DFT results

ZrRh3 on ZnO(10-10) | DFT (r2SCAN) | energy per unit interface area 0.30 J m-2